Simulation summary

LDA predicts that an ultrathin sheet of TiSn4S8Se2 in C2/m, No. 12 (2L) has an ionization potential of 6.30 eV.
PET-OMAD-S (machine-learned potential) gives the CsAgCdTe2 (100) surface in I-4m2, No. 119 (9.1 Å thick film) a surface energy of 0.27 J/m².
TM gives the Cd6S2Se3Te (10-10) surface in P31m, No. 157 (19.3 Å thick film) an ionization potential of 5.71 eV.
r²SCAN predicts that ScHf2Ir9 in P4/mmm, No. 123 has a density of states within about 0.4 eV of the Fermi level of 0.812 states/eV per atom.
r²SCAN predicts that the RuRh3Co2 (11-20) surface in P3m1, No. 156 (5.3 Å thick film) has a density of states within about 0.2 eV of the Fermi level of 1.153 states/eV per atom, a spin polarisation near the Fermi level of -19.47 % and a largest spin moment on one atom of 2.205 μB.
HISS predicts that a neutral Ni-on-Pd antisite in ScPdNi4 in F-43m (24-atom cell) has a density of states within about 0.4 eV of the Fermi level of 0.618 states/eV per atom.
PET-MAD-S 1.6 (machine-learned potential) predicts that a P dopant on a Se site (site 2 of 3) in HgZn5Se3Te3 in P3m1, No. 156 (1-in-12 replacement) has a substitution energy of 1.57 eV.
HSE06 gives the TaNb6 (100) surface in I4/mmm, No. 139 (8.2 Å thick film) a density of states within about 0.2 eV of the Fermi level of 0.680 states/eV per atom.
r2SCAN+D3(BJ) predicts that the CuInS2 (100) surface in Pnma, No. 62 (12.8 Å thick film) has an ionization potential of 5.94 eV. As measured, CuInS2 (I-42d) has an ionisation energy of 5.05 eV.
PBEsol predicts that the Cs2Cu2SSe (010) surface in Amm2, No. 38 (8.0 Å thick film) has an ionization potential of 2.75 eV.
r²SCAN predicts that Ta2W3Mo2 in R-3m, No. 166 has a lattice constant a of 4.508 Å, a lattice constant c of 19.44 Å, a density of 16.09 g/cm³, a mean distance to the nearest neighbour of 2.742 Å and a shortest distance between two atoms of 2.735 Å.
r²SCAN predicts that MoCu3Te4 in P-43m, No. 215 has a density of states within about 0.4 eV of the Fermi level of 0.701 states/eV per atom.